First-principles data

gas-phase reaction BH3(py) → BH3 + pyridine, py: pyridine; a collision-limit estimate on CCSD(T)//PBE0-D3(BJ) (remark: not checked against measurements); log10(k∞,max/s⁻¹) at 200 °C 2.9
4H-SiC, Ga_Si–B_C complex, lowest formation energy configuration for each q; DFT-HSE06 (remark: the pair may not be bound; not checked against measurements); ε(-1/-2) − E_VBM at ΔV/V = -1.5% (hydrostatic) 1.946 eV; ε(-1/-2) − E_VBM at ΔV/V = +1.5% (hydrostatic) 1.917 eV; Fermi level above E_V at which the stable charge state changes between -1 and -2, with -2% biaxial strain in the (001) plane 1.962 eV; Fermi level above E_V at which the stable charge state changes between -1 and -2, with +2% biaxial strain in the (001) plane 1.759 eV; thermodynamic transition level (-1/-2) relative to the valence band maximum, uniaxial stress along [100] giving -1% strain, energetically preferred orientation 1.910 eV; thermodynamic transition level (-1/-2) relative to the valence band maximum, uniaxial stress along [100] giving +1% strain, energetically preferred orientation 1.915 eV